When AlCl3* + NiCl2* → AlCl4* + NiCl* on NiAl(100) (Al termination) is calculated with rev-vdW-DF2 (remark: close to its periodic image, so may depend on the cell's size), the Ni–Cl distance in the transition state, breaking bond is 2.96 Å, the Al-Cl separation at the saddle point for the nascent bond is 3.59 Å, the magnitude of the imaginary vibrational wavenumber at the saddle point, slab kept rigid is 78 cm-1, the q_Bader(ads) at the TS is -3.98 e and the zero-point vibrational energy correction to the forward reaction barrier is -0.01 eV.